* 2H-MoTe2:Nb (P63/mmc, 12.5% Mo-site substitution, [Nb] = 1.6×10²¹ cm⁻³), layered bulk, neutral dopants in a periodic supercell, undoped r2SCAN+rVV10 lattice parameters, without SOC: r2SCAN on r2SCAN+rVV10 geometries (remark: not checked against measurements) Fermi level below the valence band edge (undoped host with as many holes in rigid bands) 0.226 eV, density of states at the Fermi level (undoped host with as many holes in rigid bands) 2.1e+22 per eV per cm³